| Crystal | Space group | System | Functional | E$_{surf}$ [J/m²] |
|---|---|---|---|---|
| HfVGe | I4/mmm | (001) surface, ending in Hf over Ge | DFT (r2SCAN) | 2.03 |
| Li2Sr3 | P42/mnm | (001) surface, ending in half a plane of Sr over Li | DFT (r2SCAN) | 0.48 |
| NiCaGe$_2$ (100) | Cmcm | NiCaGe2-terminated, with NiCaGe2 beneath | DFT (r2SCAN) | 1.05 |
| SI$_2$O$_6$ (001) | C2/c | O-terminated, with 2 O beneath | r2SCAN+rVV10 | 0.16 |